silicon (Si), nearest-neighbor C(Si)–Zn(Si) pair, charge 0, spin 1, about C3v symmetry, nucleus: Si with 4 Si at 2.35 to 2.37 Å, 2.35 Å from the atom with the most spin, mean of 3 alike by PBEsol on HSE06 geometries (remark: the isotropic part lacks core polarization) => isotropic ²⁹Si hyperfine coupling a 2.05 MHz, axial ²⁹Si hyperfine coupling b (A∥ = a + 2b) -0.60 MHz
β-silicon nitride (P63/m), Cr(Si), charge -2, spin 2, about Cs symmetry, nucleus: Si with 4 N at 1.64 to 1.76 Å, 3.08 Å from the atom with the most spin, mean of 2 alike by HSE (remark: the isotropic part lacks core polarization) => isotropic ²⁹Si hyperfine coupling a -7.29 MHz, axial ²⁹Si hyperfine coupling b (A∥ = a + 2b) -0.51 MHz
4H-SiC (P63mc), Ti on Si's site next to a vacancy of Si, 4H polytype, charge -3, spin 1/2, on the hexagonal site of Si and the quasi-cubic site of Si, about C1 symmetry, nucleus: Si with 4 C at 1.83 to 1.91 Å, 1.83 Å from the atom with the most spin, the lower in isotropic coupling's size of 2 such by DD-PBE0 on HSE06 geometries (remark: the isotropic part lacks core polarization) => isotropic ²⁹Si hyperfine coupling a 27.5 MHz, axial ²⁹Si hyperfine coupling b (A∥ = a + 2b) 0.84 MHz
α-quartz silicon dioxide, nearest-neighbor Al(Si)–Vac(O) pair, charge 0, spin 1/2, about C1 symmetry, nucleus: Si with 3 O at 1.60 to 1.61 Å, with the most spin by r²SCAN on HSE06 geometries (remark: this charge is never the stable one; the isotropic part lacks core polarization) => isotropic ²⁹Si hyperfine coupling a -726 MHz, axial ²⁹Si hyperfine coupling b (A∥ = a + 2b) -44.5 MHz